Calculated properties

NaCu4S4 in P-3m1 by DFT-r2SCAN → formation energy per atom -0.4 eV/atom
Tl2CdTe2 in No. 72 by r2SCAN+rVV10 → mass density 7.36 g/cm³, energy of cohesion 2.57 eV/atom
Rb2Tl8S5 in No. 97 by r2SCAN+rVV10 → energy above the lowest-energy combination of other phases 25 meV/atom
Eu2HF3 in No. 129 by r2SCAN+U, with Eu²⁺ and U = 5 eV → r2SCAN+U energy of the lowest unoccupied 4f state 12.2 eV, position of the highest occupied 4f level (r2SCAN+U) 1.8 eV